Calculations on Ga6SbPSe4 (space group C2/m, no. 12) with PBE+D3(BJ) (remark: doubtful: it includes the strain energy of another functional's geometry) yield a formation enthalpy of -0.32 eV per atom.